1. beta-Si₃N₄, C_Si–Hf_Si, charge -1, spin 1/2, about Cs symmetry, nucleus: Hf with 5 N at 2.01 to 2.30 Å, part of the defect, 2.97 Å from the atom with the most spin: PBEsol on HSE06 geometries Voronoi spin population of the atom 0.039 electrons
2. gas-phase reaction WH₃Cl₃ + H₂ → WH₄Cl₂ + HCl: ωB97M-V//ωB97X-D3(BJ) (remark: this method missed its lab check on transition metals' reaction enthalpies) ΔrH(298 K) 90.9 kJ mol⁻¹, ΔG of reaction at 100 °C and 1 bar 77.4 kJ mol⁻¹, ΔG of reaction at 200 °C and 1 bar 74.0 kJ mol⁻¹, ΔG of reaction at 300 °C and 1 bar 70.7 kJ mol⁻¹, ΔG of reaction at 400 °C and 1 bar 67.5 kJ mol⁻¹